According to PET-OMat-S (machine-learned potential), Ba2AgMg4Al3 (P-4m2) (remark: without LO-TO splitting) has a highest phonon wavenumber at q = 0 (without LO–TO splitting) of 271 1/cm.
At the HSE06 level, CsCdInCl₆ (P312) shows a calculated band-gap energy of 5.12 eV.
At the GGA-PBEsol level, MgZn6Se5Te2 (R3m) (+0.8% biaxial strain in the (0001) plane) shows a volume per atom of 24.8 Å³ per atom.
According to GGA-PBEsol, Mn₃Ni (P-4m2) has a density of states within about 0.4 eV of the Fermi energy of 1.193 states/eV per atom and a largest atomic spin magnetic moment of 1.160 μB.